{"compound": "Sn on Ga's site with added H near the interface of amorphous Al2O3 on β-Ga2O3(-201)", "system": "interface 1, 2.3 Å deep in β-Ga2O3", "method": "HISS", "remark": "one site in one model; its depth differs with its charge; not checked against measurements", "binding energy (positive if bound) relative to a free H atom (Fermi level at the VBM of β-Ga2O3) [eV]": 5.67, "binding energy (positive if bound) relative to a free H atom (Fermi level at mid-gap of β-Ga2O3) [eV]": 2.99, "binding energy (positive if bound) relative to a free H atom (Fermi level at the CBM of β-Ga2O3) [eV]": 0.31}
{"compound": "Cu2O", "space_group": "Pn-3m", "system": "Na on Cu's site next to interstitial H, charge +1, C1 symmetry, local vibrational mode: the highest of 6, mainly a stretch of O-H", "method": "PBEsol at r2SCAN's lattice", "remark": "the structure may be metastable in r2SCAN", "harmonic wavenumber [cm⁻¹]": 3138}
{"compound": "CaF2", "space_group": "Fm-3m", "system": "interstitial K", "method": "r2SCAN meta-GGA", "Bader charge on K for defect charge state q = +1 [e]": 0.81}
{"compound": "lone P ad-atom on Zn(0001)", "method": "DFT (PBEsol)", "remark": "the same calculation in r2SCAN+rVV10 missed its lab check on barriers", "hopping barrier along the easiest diffusion direction [eV]": 0.251}
{"compound": "Mo(C6H6)2 adsorbed on bare θ-TaN(0001), ending in Ta", "system": "molecular adsorbate, areal density 1.12 nm⁻²", "method": "r2SCAN+rVV10", "remark": "partly dissociated, with a bond stretched by over 18%; the surface is metastable, as it has a lower form", "deformation energy of the surface [eV]": 0.31, "deformation energy of the adsorbate [eV]": 10.23, "interaction energy of the strained adsorbate and surface in the distortion/interaction analysis [eV]": -16.22, "E_ads,nl (nonlocal dispersion part of the adsorption energy) [eV]": -1.39}
{"compound": "antipolar orthorhombic (Pbca) Hf0.5Zr0.5O2 with Lu on 6.25% of the cation sites and compensating vacancies on 1.56% of the O sites", "system": "clamped to the polar phase's (001) plane at 0% biaxial strain, in its own lowest orientation, one quasi-random Hf15Zr15Lu2O63 cell", "method": "r2SCAN meta-GGA", "remark": "not checked against measurements", "energy relative to the polar orthorhombic Pca2_1 film [meV per formula unit]": -8.3}
{"compound": "clean (010) surface of the β polymorph of Ga2O3", "system": "band of the C-H stretch of CH3 bonded to Si (mixed with the antisymmetric C-H stretch of CH3 bonded to N; one mode per cell) at the reacting site after the step SiMe3(NMe2) → SiMe3* + NMe2*, cell area 1.4 nm²", "method": "rev-vdW-DF2", "remark": "such values missed their lab check in r2SCAN+rVV10; the product may have lower forms", "harmonic wavenumber [cm⁻¹]": 2970}
{"compound": "the aqueous cleavage of the Si-N bond of Si(OH)3-NHSiH3 (a cluster model of silicon nitride) by H3PO4", "system": "6 further explicit waters, etchant at 1 mol/L, associative path", "method": "ωB97M-V/C-PCM//B3LYP-D4", "remark": "this method missed its lab check", "complexation free energy at 25 °C (reactant complex minus separated reactants) [kJ/mol]": 27.8, "ΔG_TS1 relative to the sum of the isolated reactants (Si–O bond making, T = 25 °C) [kJ/mol]": 41.5, "Gibbs free energy change for forming the intermediate adduct from the separated reactants at 25 °C [kJ/mol]": 8.9, "G(TS2) − G(separated reactants) for the Si–N bond-breaking step at 25 °C [kJ/mol]": 38.6, "free energy of the product complex with respect to the isolated reactants at 25 °C [kJ/mol]": -22.9}
{"compound": "cleavage of the Si–O bond of Si(CH3)2(OH)–OSi(OH)3, a molecular model of a low-κ organosilicate dielectric, by HF together with H3PO4 in water", "system": "3 extra explicit H2O, [preassociated etchant] = 1 M, associative mechanism", "method": "ωB97M-V/SMD//B3LYP-D4", "remark": "this method missed its lab check; the change with temperature is unreliable", "Gibbs energy of activation at 80 °C taken as the largest increase from the reactants or any preceding minimum [kJ/mol]": 95.1, "log10 of the pseudo-first-order Eyring rate constant per bond in s⁻¹ at 80 °C and 1 mol/L preassociated etchant": -1.2, "Gibbs energy of activation at 160 °C taken as the largest increase from the reactants or any preceding minimum [kJ/mol]": 113.5, "log10 of the pseudo-first-order Eyring rate constant per bond in s⁻¹ at 160 °C and 1 mol/L preassociated etchant": -0.7}
{"compound": "V_N + F near the Si2N2O/Si(001) interface", "system": "distance from interface 1 into the Si: 0.2 Å", "method": "HISS", "remark": "one site in one model; one charge is only metastable; the same calculation in HSE06 missed its lab check", "(0/-1) charge transition level above the Si VBM [eV]": 2.20, "(0/-2) charge transition level above the Si VBM [eV]": 2.07, "(-1/-2) charge transition level above the Si VBM [eV]": 1.93}
{"compound": "Ga3AlP4", "space_group": "P-43m", "system": "Si on P's site, an ordered alloy", "method": "HSE06 hybrid DFT", "remark": "not converged with the cell's size; not checked against measurements", "transition level ε(0/-1) measured from the VBM [eV]": 0.26, "transition level ε(0/-1) measured down from the CBM [eV]": 2.03}
{"compound": "monoclinic zirconium(IV) oxide", "system": "F-for-O substitution complexed with a Ga-for-Zr substitution, charge -1, spin 1/2, on the O site with 3 Zr at a mean 2.09 Å, about C1 symmetry, nucleus: Zr with 7 O at 2.03 to 2.30 Å, 3.44 Å from the atom with the most spin", "method": "r2SCAN on HSE06 geometries", "remark": "this charge is never the stable one; the isotropic part lacks core polarization; in a test radical the isotropic part was over 25% off the all-electron value", "b(⁹¹Zr) (axial hf coupling, A∥ = a + 2b) [MHz]": 0.52}
{"compound": "B diffusion along the Σ11 (332)[1-10] symmetric tilt grain boundary in bcc Mo", "method": "DFT (PBEsol)", "remark": "the same calculation in r2SCAN missed its lab check", "segregation energy, E_seg, with respect to the most stable bulk site in Mo (negative for attraction) [eV]": -2.34}
{"compound": "zinc-blende GaAs", "space_group": "F-43m", "system": "Au on Ga's site, neutral, 2 unpaired electrons", "method": "HSE06 hybrid DFT", "remark": "rough, as its electronic state depends on the k-points", "d_NN(Au–As) [angstrom]": 2.51, "Au–As stretching force constant for the nearest As atom [eV/Å²]": 5.3, "interatomic distance r between Au and its 2nd–4th closest As atoms [angstrom]": 2.51, "k_stretch(Au–As) for the 2nd–4th closest As atoms to Au [eV/Å²]": 4.4}
{"compound": "reaction in which peracetic acid oxidizes the Ge–Si bond of the SiGe model cluster GeH(SiH3)2–SiH3 in water", "system": "3 additional explicit water molecules, 1 M etchant, single-step oxidation", "method": "PBE0-D3(BJ)/SMD//B3LYP-D4", "remark": "this method missed its lab check; the change with temperature is unreliable; ωB97M-V's barriers for Ge and SiGe are far above those from measured etch rates", "log₁₀(k_TST/s⁻¹) per bond (80 °C, [etchant] = 1 M)": -2.4}
{"compound": "bare (10-10) face of hexagonal wurtzite ZnO", "system": "ligand transfer O* + PF5 → O-PF4* + F*, which hands F to a top Zn atom (originally bonded to 3 O), 1.34 nm² surface cell", "method": "transition-state theory on ωB97M-V//r2SCAN+rVV10", "remark": "not checked against measurements", "base-10 logarithm of the forward rate constant in s⁻¹ at 150 °C, with the adsorbed state as the initial state": 7.4, "base-10 logarithm of the forward rate constant in s⁻¹ at 250 °C, with the adsorbed state as the initial state": 8.5, "base-10 logarithm of the forward rate constant in s⁻¹ at 350 °C, with the adsorbed state as the initial state": 9.3}
{"compound": "amorphous InGaZnO4 of low density (4.75 g/cm³)", "system": "O atom (of a hydroxyl; neighbours Ga at 1.94 Å (which has 4 O), Zn at 2.19 Å (4 O), Zn at 2.21 Å (4 O); H at 0.989 Å; 0.99 Å from the defect) at interstitial H (charge +1; as a hydroxyl; nearest metals Ga at 2.4 Å, Ga at 2.6 Å, Zn at 2.7 Å, Zn at 2.9 Å and In at 3.2 Å), 1 eV broadening, energy scale calibrated to ZnO's measured peak", "method": "r2SCAN with a full core hole", "remark": "such values missed their lab check; a learned potential made the glass", "photon energy at which the O K-edge absorption cross section first reaches 0.25 Mb [eV]": 533.75, "centroid energy of the O K-edge absorption spectrum between 528 and 548 eV [eV]": 539.23, "O K-edge NEXAFS peak position (1st of 3) [eV]": 535.3, "energy of the 2nd of 3 peaks in the O K-edge XANES [eV]": 537.9, "oxygen K-edge NEXAFS peak position (3rd peak out of 3) [eV]": 539.4}
{"compound": "anatase TiO2(001) surface hydroxylated with 4.7 singly coordinated (terminal) OH per nm²", "system": "reaction OH* + NH3 → NH2* + H2O (surface group's replacement), 1.28 nm² surface cell", "method": "transition-state theory on r2SCAN+rVV10", "remark": "not checked against measurements; a barrierless path may exist; the barrier may be largely the molecule's release from another site; the products lie above the transition state", "base-10 logarithm of the rate constant (s⁻¹) at 300 °C, with the adsorbed state as the initial state": 3.2, "base-10 logarithm of the rate constant (s⁻¹) at 400 °C, with the adsorbed state as the initial state": 4.6}
{"compound": "Ta single atom on defective free-standing 1H-MoSe2 monolayer with a four-atom vacancy (1 Mo + 3 neighbouring Se) cut from the upper side", "method": "rev-vdW-DF2 on r2SCAN+rVV10 geometries", "remark": "not checked against measurements; a trap on the path costs more to leave; leaving the opening costs more", "top-to-bottom penetration barrier (E_b) from the as-landed adsorbed state [eV]": 0.85, "E_b(bottom→top) through the sheet, referenced to the landing site [eV]": 1.19}
{"compound": "an O vacancy with added S near the interface of amorphous SiO2 on monolayer MoS2", "system": "1.8 Å into the amorphous SiO2 from interface 1", "method": "r2SCAN+rVV10", "remark": "one site in one model; includes a wider rearrangement of the stack; not checked against measurements", "S binding energy vs. the free atom, positive when bound, E_F at the 1L-MoS2 VBM [eV]": 5.23}
{"compound": "bare Ir(111)", "system": "ordered monolayer of the carboxylic acid C12H24O2 (R-COOH → RCOO* + ½ H2, R = undecyl), 4.49 molecules per nm², 2 per cell", "method": "rev-vdW-DF2", "remark": "not checked against measurements", "substrate workfunction (WF) before SAM deposition [eV]": 5.78}
{"compound": "intermediate in the oxidative addition reaction RuCl4 + N2H4 → Ru(NH2)2Cl4 in the gas phase", "system": "on the singlet surface, new bonds made with the old ones still present", "method": "ωB97M-V//ωB97X-D3(BJ)", "remark": "not checked against measurements; a ground state's spin is unsure; spin-contaminated", "H(298 K) − ΣH(free reactants, 298 K) [kJ/mol]": -118.2}
{"compound": "gaseous SnCl2(NH2)2", "system": "name: diamidodichlorotin", "method": "G0W0@ωB97X-D3(BJ)//ωB97X-D3(BJ)", "remark": "not checked against measurements", "binding energy of occupied level 2, counted from the highest, with levels of like energy grouped [eV]": 11.9, "binding energy of occupied level 3, counted from the highest, with levels of like energy grouped [eV]": 12.1, "binding energy of occupied level 4, counted from the highest, with levels of like energy grouped [eV]": 12.1, "binding energy of occupied level 5, counted from the highest, with levels of like energy grouped [eV]": 13.3, "binding energy of occupied level 6, counted from the highest, with levels of like energy grouped [eV]": 13.9, "binding energy of occupied level 7, counted from the highest, with levels of like energy grouped [eV]": 14.0}
{"compound": "Ti substituting for Mo at the (211) twin boundary in C11b MoSi2", "system": "segregation site: most open Mo, boundary area per solute atom = 0.85 nm²", "method": "r2SCAN meta-GGA", "remark": "not checked against measurements", "segregation energy relative to a substitutional site in bulk MoSi2 (negative = favorable segregation) [eV]": -0.59}
{"compound": "α-cristobalite SiO2(101) with 4.9 single silanols per nm²", "system": "etch step (*O)3Si(CF3) + HF(g) + H2O(g) → (*O)3SiF + CHF3(g) + H2O(g) (HF replacing CF3, with H2O as the proton's relay), 1.63 nm² cell", "method": "RPBE//r2SCAN+rVV10", "remark": "not checked against measurements", "reaction energy from separated reactants to separated products [eV]": -1.95}
{"compound": "gas-phase reaction Pt(acac)2 + SiH2Cl2 → Pt(SiHCl2)(acac) + Hacac", "system": "Hacac: acetylacetone (enol), acac: acetylacetonate", "method": "r2SCAN-D4//ωB97X-D3(BJ)", "remark": "not checked against measurements", "relative enthalpy ΔH of the singlet TS in step 2 of 2 at 298 K (separated reactants as zero) [kJ/mol]": 21.5}
{"compound": "protolytic elimination of HI from TiClI3 + HCl to form TiCl2I2 in the gas phase", "method": "r2SCAN-D4//ωB97X-D3(BJ)", "remark": "the same calculation in ωB97M-V missed its lab check on transition metals' reaction enthalpies", "heat of reaction ΔH at 298 K [kJ/mol]": -11.3}
{"compound": "rock salt magnesium monoxide", "system": "Sn in an interstitial position, at the global minimum of its migration energy profile", "method": "r2SCAN meta-GGA", "remark": "not checked against measurements", "defect relaxation volume in charge state +4 at E_F = E_VBM [Å³]": 37.4, "charge-state +4 relaxation volume, Fermi level pinned to the conduction band edge [Å³]": 76.6}
{"compound": "amorphous 3:2:1 indium-gallium-zinc oxide", "system": "Zn atom (bonded to 4 O; to 5 O without the defect; 3.69 Å from the defect) at an O vacancy (charge 0; the missing O was bonded to 1 In, 2 Ga and 1 Zn; nearest metals In at 1.6 Å, Ga at 1.6 Å, Ga at 2.7 Å, Zn at 3.1 Å and Ga at 3.2 Å)", "method": "r2SCAN meta-GGA", "remark": "not checked against measurements; a learned potential made the glass; the structure isn't a minimum in HSE06; with the core hole its sign may differ", "ΔE_B(Zn 1s, initial state) with respect to the pristine-film Zn average [eV]": 0.47, "initial-state contribution to the Zn 1s binding energy shift, referenced to the same atom with no defect present [eV]": 0.33}
{"compound": "protolytic elimination of CH4 from InH(CH3)2 + H2 to form InH2(CH3) in the gas phase", "method": "PBE0-D3(BJ)//ωB97X-D3(BJ)", "remark": "the same calculation in ωB97M-V missed its lab check on activation energies", "enthalpy of activation at 298 K (singlet pathway, from separated reactants) [kJ/mol]": 127.3}
{"compound": "amorphous In-Ga-Zn oxide (In:Ga:Zn = 1:4:1)", "system": "O atom (of a hydroxyl; neighbours Ga at 1.91 Å (which has 5 O), In at 2.22 Å (5 O), Ga at 2.30 Å (5 O); H at 1.022 Å; 1.02 Å from the defect) at interstitial H (charge +1; as a hydroxyl; nearest metals Ga at 2.3 Å, In at 2.5 Å, In at 2.5 Å, Ga at 2.6 Å and Ga at 2.8 Å)", "method": "r2SCAN meta-GGA", "remark": "such values missed their lab check; a learned potential made the glass; the sign means little, as η is near 1", "¹⁷O quadrupolar coupling constant C_Q [MHz]": 3.12, "η_Q": 0.82}
{"compound": "diamond (carbon)", "system": "substitutional Mg complexed with substitutional Sn, q = -1, S = 1/2, approximately C1 symmetry", "method": "HSE06 hybrid DFT", "total spin population on the C atoms [electrons]": 0.98, "total spin population on the Mg atoms [electrons]": 0.02, "total spin population on the Sn atoms [electrons]": 0.01}